Calculated properties

Within r2SCAN+rVV10 with HSE06 band edges, Cmcm Gd3NbO7(010) on Fd-3m Si(100) (remark: 4f levels left out) is found to have a valence offset (film less substrate) of -2.83 eV and a conduction offset (film less substrate) of 0.318 eV.
Within r2SCAN+rVV10 with HSE06 band edges, the Sr-ended orthorhombic perovskite-structured strontium zirconate (010)–titanium nitride (001) interface is found to have an electron barrier of 0.574 eV.
I41/amd Sn(110) on P63/mmc Os(10-11) was studied in r2SCAN+rVV10, where its work of separation equals 3.58 J/m², its shortest distance across equals 2.63 Å and its contact potential equals -0.850 eV.
Within r2SCAN+rVV10, a copper indium telluride (110) (I-42d)/boron phosphide (110) (F-43m) junction is found to have a work of separation of 1.01 J/m², a shortest distance across of 2.18 Å and an interface dipole of -0.745 eV.
Within r2SCAN+rVV10, an aluminum fluoride (01-12) (R-3c)/Ge2As2Te5(0001) (P-3m1) junction is found to have a work of separation of 0.212 J/m², a shortest distance across of 3.09 Å and an interface dipole of 0.202 eV.
Within r2SCAN+rVV10 with HSE06 band edges, P21/m ZrSe3(001) on F-43m GaAs(100) is found to have a valence offset (film less substrate) of -0.545 eV and a conduction offset (film less substrate) of -0.904 eV.
Within r2SCAN+rVV10, an YPt2(110) (Fd-3m)/barium orthoplumbate (110) (I4/mmm) junction (remark: this method failed a lab check: work of separation) is found to have a work of separation of 2.94 J/m².
Within r2SCAN+rVV10 with HSE06 band edges, the hafnium oxide (001) (baddeleyite type)–nickel(111) interface is found to have an electron barrier of 1.89 eV. As measured, Ni on HfO2 has a Schottky barrier for electrons of 3.4 eV (ALD film on (100) Si, internal photoemission).